First-principles data

* MgO (magnesia) (Fm-3m, #225), Na_{Mg}, defects of charge -1 at 1 × 10²⁰ cm⁻³, no scattering by free electrons or holes: PBEsol (partly with r2SCAN force constants) + T-matrix and Boltzmann transport (remark: the same calculation in r2SCAN missed its lab check on dopants that give free carriers; the defect's scattering is probably a little low) decrease in the lattice contribution to the thermal conductivity at 300 K 7.1 %, excess thermal resistivity at 300 K 1.4 m K/kW
* β-silicon nitride, vacancy on N's site, site: N 2c (3-fold axis), charge state: +1, 1E20 defects/cc, w/o free-carrier scattering, directional avg.: HSE06 (partly with r2SCAN force constants) + T-matrix and Boltzmann transport (remark: the same calculation in r2SCAN missed its lab check on dopants that give free carriers; the defect's scattering is probably a little low; this method makes the pure crystal's conductivity far too high; a defect's relative effect may be much too large; a lower structure may have been missed; this charge state may not be the stable one) decrease in the lattice contribution to the thermal conductivity at 300 K 49 %
* zinc-blende AlAs (F-43m), P on Al's site, neutral, 1e20 defects/cm³: r2SCAN + T-matrix and Boltzmann transport (remark: this method missed its lab check) decrease in the lattice contribution to the thermal conductivity at 300 K 74 %, excess thermal resistivity at 300 K 28 m K/kW
* wurtzite AlN (P63mc), Ag on Al's site, charge -2, no free-carrier scattering, 1e20 defects/cm³, averaged over directions: r2SCAN + T-matrix and Boltzmann transport (remark: this method missed its lab check on dopants that give free carriers; the defect's scattering is probably a little low) decrease in the lattice contribution to the thermal conductivity at 300 K 66 %, excess thermal resistivity at 300 K 5.6 m K/kW
* 3C-silicon carbide (F-43m, #216), Be_{Si}, q = -1, 1 unpaired spin, defect density 1e20 cm⁻³, without phonon-carrier scattering: HSE06 (partly with r2SCAN force constants) + T-matrix and Boltzmann transport (remark: the same calculation in r2SCAN missed its lab check on dopants that give free carriers; the defect's scattering is probably a little low; leaves out scattering by the defect's spin or reorientation; may not be converged in the phonon mesh; from a small supercell, whose images affect the defect strongly) decrease in the lattice contribution to the thermal conductivity at 300 K 45 %, excess thermal resistivity at 300 K 1.5 m K/kW
* diamond cubic silicon, Cl_{i}, defects of charge +1 at 1 × 10²⁰ cm⁻³, no scattering by free electrons or holes: HSE06 (partly with r2SCAN force constants) + T-matrix and Boltzmann transport (remark: the same calculation in r2SCAN missed its lab check on dopants that give free carriers; from a small supercell, whose images affect the defect strongly; rough, as an atom is too loosely held to be harmonic) decrease in the lattice contribution to the thermal conductivity at 300 K 42 %, excess thermal resistivity at 300 K 4.1 m K/kW
* BN (boron nitride) (F-43m, #216), Ge_{B}, defects of charge +1 at 1 × 10²⁰ cm⁻³, no scattering by free electrons or holes: r2SCAN + T-matrix and Boltzmann transport (remark: this method missed its lab check on dopants that give free carriers; the defect's scattering is probably a little low) decrease in the lattice contribution to the thermal conductivity at 300 K 57 %, excess thermal resistivity at 300 K 1.6 m K/kW
* rutile stannic oxide, W_{Sn}, charge state +2, free-carrier scattering neglected, defect concentration 1 × 10²⁰ cm⁻³, directionally averaged: r2SCAN + T-matrix and Boltzmann transport (remark: this method missed its lab check on dopants that give free carriers; the defect's scattering is probably a little low; the change in the bonds probably reaches beyond the atoms calculated) decrease in the lattice contribution to the thermal conductivity at 300 K 31 %, excess thermal resistivity at 300 K 9.5 m K/kW
* ZB gallium(III) arsenide, Zn_{i}, defects of charge +2 at 1 × 10²⁰ cm⁻³, no scattering by free electrons or holes: r2SCAN + T-matrix and Boltzmann transport (remark: this method missed its lab check on dopants that give free carriers; the defect's scattering is probably a little low) decrease in the lattice contribution to the thermal conductivity at 300 K 43 %, excess thermal resistivity at 300 K 18 m K/kW
* zinc blende boron arsenide, Si_{i}, defects of charge +2 at 1 × 10²⁰ cm⁻³, no scattering by free electrons or holes: r2SCAN + T-matrix and Boltzmann transport (remark: this method missed its lab check on dopants that give free carriers) decrease in the lattice contribution to the thermal conductivity at 300 K 91 %, excess thermal resistivity at 300 K 6.8 m K/kW
* zinc blende indium(III) arsenide (F-43m, #216), F_{As}, neutral, off-site F, vacancy–interstitial-like, defect concentration 1×10²⁰ cm⁻³: r2SCAN + T-matrix and Boltzmann transport (remark: this method missed its lab check; the host's gap nearly or wholly closes in this functional; rough, as a distortion around the defect is nearly unstable) decrease in the lattice contribution to the thermal conductivity at 300 K 63 %, excess thermal resistivity at 300 K 71 m K/kW
* wurtzite BeO (P63mc), vacancy on O's site, neutral, 1e20 defects/cm³, averaged over directions: PBEsol (partly with r2SCAN force constants) + T-matrix and Boltzmann transport (remark: the same calculation in r2SCAN missed its lab check; a lower structure may have been missed; this charge state may not be the stable one) decrease in the lattice contribution to the thermal conductivity at 300 K 34 %, excess thermal resistivity at 300 K 1.4 m K/kW
* zinc blende GeSi, Ga_{Si}, ordered structure, -1 charge state, defect concentration 1×10²⁰ cm⁻³, electron-phonon scattering neglected: HSE06 (partly with r2SCAN force constants) + T-matrix and Boltzmann transport (remark: the same calculation in r2SCAN missed its lab check on dopants that give free carriers; the real, disordered material conducts heat much less well) decrease in the lattice contribution to the thermal conductivity at 300 K 44 %, excess thermal resistivity at 300 K 5.9 m K/kW
* zinc blende boron phosphide, O_{P}, defects of charge +1 at 1 × 10²⁰ cm⁻³, no scattering by free electrons or holes: HSE06 (partly with r2SCAN force constants) + T-matrix and Boltzmann transport (remark: the same calculation in r2SCAN missed its lab check on dopants that give free carriers) decrease in the lattice contribution to the thermal conductivity at 300 K 57 %, excess thermal resistivity at 300 K 2.5 m K/kW
* alpha-Al2O3 (R-3c), As on Al's site, charge -2, As relaxed off the site, no free-carrier scattering, 1e20 defects/cm³, averaged over directions: PBEsol (partly with r2SCAN force constants) + T-matrix and Boltzmann transport (remark: the same calculation in r2SCAN missed its lab check on dopants that give free carriers; the defect's scattering is probably a little low) decrease in the lattice contribution to the thermal conductivity at 300 K 35 %, excess thermal resistivity at 300 K 15 m K/kW
* zinc blende aluminium phosphide (F-43m, #216), Mo_{Al}, charge state +1, 2 unpaired electrons, free-carrier scattering neglected, defect concentration 1 × 10²⁰ cm⁻³: PBEsol (partly with r2SCAN force constants) + T-matrix and Boltzmann transport (remark: the same calculation in r2SCAN missed its lab check on dopants that give free carriers; the defect's scattering is probably a little low; leaves out scattering by the defect's spin or reorientation) decrease in the lattice contribution to the thermal conductivity at 300 K 52 %, excess thermal resistivity at 300 K 13 m K/kW
* wurtzite gallium(III) nitride, Ag_{Ga}, charge state -2, free-carrier scattering neglected, defect concentration 1 × 10²⁰ cm⁻³, directionally averaged: r2SCAN + T-matrix and Boltzmann transport (remark: this method missed its lab check on dopants that give free carriers; the defect's scattering is probably a little low) decrease in the lattice contribution to the thermal conductivity at 300 K 62 %, excess thermal resistivity at 300 K 6.8 m K/kW
* ZnInGaO4 (R3m), Cr on Zn's site, ordered model, charge +2, 2 unpaired electrons, no free-carrier scattering, 1e20 defects/cm³, averaged over directions: HSE06 (partly with r2SCAN force constants) + T-matrix and Boltzmann transport (remark: the same calculation in r2SCAN missed its lab check on dopants that give free carriers; the defect's scattering is probably a little low; leaves out scattering by the defect's spin or reorientation; the real, disordered material conducts heat much less well; probably a little high, from the phonon mesh) decrease in the lattice contribution to the thermal conductivity at 300 K 16 %, excess thermal resistivity at 300 K 7.8 m K/kW
* diamond (carbon), Ag_{C}, neutral defect with 3 unpaired electrons, concentration 1 × 10²⁰ cm⁻³: HSE06 (partly with r2SCAN force constants) + T-matrix and Boltzmann transport (remark: the same calculation in r2SCAN missed its lab check; leaves out scattering by the defect's spin or reorientation; from a small supercell, whose images affect the defect strongly) decrease in the lattice contribution to the thermal conductivity at 300 K 79 %, excess thermal resistivity at 300 K 1.4 m K/kW
* beta-gallia, As_{Ga}, direction-averaged, octahedral Ga position, defect charge +2, N_defect = 1 x 10^20 cm^-3, carrier scattering of phonons omitted: HSE06 (partly with r2SCAN force constants) + T-matrix and Boltzmann transport (remark: the same calculation in r2SCAN missed its lab check on dopants that give free carriers; the defect's scattering is probably a little low; probably a little high, from the phonon mesh) decrease in the lattice contribution to the thermal conductivity at 300 K 7.4 %, excess thermal resistivity at 300 K 4.9 m K/kW
* diamond-cubic Ge (Fd-3m), Zn on Ge's site, charge -2, no free-carrier scattering, 1e20 defects/cm³: PBEsol (partly with r2SCAN force constants) + T-matrix and Boltzmann transport (remark: the same calculation in r2SCAN missed its lab check on dopants that give free carriers; the host's gap nearly or wholly closes in this functional; sensitive to a small gap between the defect's levels) decrease in the lattice contribution to the thermal conductivity at 300 K 24 %, excess thermal resistivity at 300 K 6.3 m K/kW
* zinc blende ZnSe (F-43m, #216), Mg_{Zn}, N_defect = 1E+20 cm-3, zero defect charge: HSE06 (partly with r2SCAN force constants) + T-matrix and Boltzmann transport (remark: the same calculation in r2SCAN missed its lab check) decrease in the lattice contribution to the thermal conductivity at 300 K 8.3 %, excess thermal resistivity at 300 K 5.1 m K/kW
* zinc blende indium(III) phosphide, Gd_{In}, N_defect = 1E+20 cm-3, zero defect charge: r2SCAN + T-matrix and Boltzmann transport (remark: this method missed its lab check) decrease in the lattice contribution to the thermal conductivity at 300 K 62 %, excess thermal resistivity at 300 K 26 m K/kW
* bixbyite indium sesquioxide, Zn_{i}, defects of charge +2 at 1 × 10²⁰ cm⁻³, no scattering by free electrons or holes: HSE06 (partly with r2SCAN force constants) + T-matrix and Boltzmann transport (remark: the same calculation in r2SCAN missed its lab check on dopants that give free carriers; the defect's scattering is probably a little low) decrease in the lattice contribution to the thermal conductivity at 300 K 31 %, excess thermal resistivity at 300 K 35 m K/kW
* wurtzite ZnO (P63mc), F on O's site, charge +1, no free-carrier scattering, 1e20 defects/cm³, averaged over directions: HSE06 (partly with r2SCAN force constants) + T-matrix and Boltzmann transport (remark: the same calculation in r2SCAN missed its lab check on dopants that give free carriers; the defect's scattering is probably a little low) decrease in the lattice contribution to the thermal conductivity at 300 K 17 %, excess thermal resistivity at 300 K 3.9 m K/kW
* AlSb (F-43m), P on Al's site, neutral, 1e20 defects/cm³: PBEsol (partly with r2SCAN force constants) + T-matrix and Boltzmann transport (remark: the same calculation in r2SCAN missed its lab check; from a small supercell, whose images affect the defect strongly) decrease in the lattice contribution to the thermal conductivity at 300 K 63 %, excess thermal resistivity at 300 K 42 m K/kW